First-principles data

formula & symmetry & system & functional & bulk modulus [GPa] \\
\hline
monoclinic LaNiAl & C2/m & - & DFT (r2SCAN) & 68 \\
orthorhombic FeCo3B4 & Pmm2 & - & MACE-MPA-0 (machine-learned potential) & 246 \\
rhombohedral Ni2CuIn4 & R-3m & - & DFT (r2SCAN) & 87 \\
orthorhombic VWRh10 & Imm2 & - & SevenNet-0 (machine-learned potential) & 255 \\
tetragonal RuNi3Al4 & P4/mmm & - & hybrid DFT (HSE06) & 185 \\
Ni3Ag2Cu2 & I4mm & - & EAM (force field) & 112 \\
Ag2Au & P-3m1 & - & DFT (PBEsol) & 137 \\
MgCu2SnTe4 & Amm2 & - & SevenNet-l3i5 (machine-learned potential) & 40 \\
monoclinic Co6Cu & C2/m & - & MACE-MPA-0 (machine-learned potential) & 191 \\
tetragonal SrCuO2 & P4/mmm & lattice parameters set to SrAgO2 values & DFT (r2SCAN) & 63 \\
rhombohedral Sc2InGaO6 & R3 & R3 ordered phase, 67% dissimilar pairs & MACE-MPA-0 (machine-learned potential) & 130 \\
trigonal RbMgCrF6 & P312 & - & DFT (r2SCAN) & 42 \\